DFT results

Calculations on Tl on the In site in MnPd₆In (space group P4/mmm) (1/4 substitution) with r²SCAN+rVV10 yield a substitutional energy of 1.0 eV. Calculations on CdH2F4 (space group Fddd) with TPSSh yield a strong optical absorption onset E_onset at 10 μm⁻¹ of 7.257 eV, a R(589 nm) of 3.175 %, a RI at 589 nm of 1.434, an imaginary part of the refractive index at 589 nm of 0.000, a RI at 193 nm of 1.595 and an imaginary part of the refractive index at 193 nm of 0.008. With DFT (r2SCAN), we obtain for a neutral Hf vacancy in Hf2IrAl3 (space group R-3m) (24-atom cell) a DOS near EF (about ±0.4 eV) of 0.596 states/eV per atom. Calculations on a (100)-oriented surface of MgPdGa (space group Pnma) (d_slab = 8.7 Å) with DFT-PBEsol yield a workfunction of 3.7 eV. Calculations on a neutral Al antisite on the Sb site in Zr₄AlC₂Sb (space group P-6m2) (32 atoms per supercell) with HISS yield a DOS near EF (about ±0.4 eV) of 0.289 states/eV per atom. Calculations on Ba₂CuAg₃O₄ (space group C2/m) with r²SCAN+rVV10 (remark: doubtful: it includes the strain energy of another functional's geometry) yield a ΔHf of -1.4 eV/atom. With vdW-DF-C09, we obtain for Pd₂Te₃ (space group P-3m1) a DOS near EF (about ±0.4 eV) of 0.520 states/eV per atom. With DFT-PBEsol, we obtain for ScHf₆N₈ (space group Fm-3m) a DOS near EF (about ±0.4 eV) of 0.158 states/eV per atom. With B3LYP, we obtain for In₃TeF₇ (space group Cm) a calculated band gap of 3.5 eV. Calculations on CaMgLa₄Se₅S (space group Pm) with DFT (r2SCAN) yield a DOS near EF (about ±0.4 eV) of 0.384 states/eV per atom and a formation energy referenced to the P2/m phases of CaMgLa₄S₆ and CaMgLa₄Se₆ of 14.87 meV/atom. With DFT (LDA), we obtain for the neutral Hg vacancy (site 2 of 2) in Hg₂Zn₄S₅Se (space group P3m1) (36-atom cell, chemical potentials of the pure elements) (remark: doubtful: it includes the strain energy of another functional's geometry) an energy of formation of 2.6 eV. With DFT (LDA), we obtain for Ga substituting for Al in hexagonal CsAlF4 (space group P-62m) (1 in 6) a calculated max. energy gap near EF of 6.384 eV and a calculated gap between the highest occupied and lowest unoccupied levels of 6.384 eV.